[optB88-vdW//r2SCAN+rVV10] amorphous SiO2 with 4.1 OH per nm², reaction [C11H19O2]* + Mo(CO)6 → [C11H19O2]Mo(CO)5* + CO at a full inhibitor layer of 2,2,6,6-tetramethyl-3,5-heptanedione (enol) (bound by Hthd + OH* → C11H19O2* + H2O; 1.4 per nm²), 1.45 nm² cell (remark: not checked against measurements; an unconfirmed saddle; one patch of a glass that a learned potential made; the reference layer relaxed to a lower form; the slab has a lower form): transition-state level, with the zero of energy at the separated reactants = 1.29 eV, ΔE‡ (from the adsorbed state) = 2.05 eV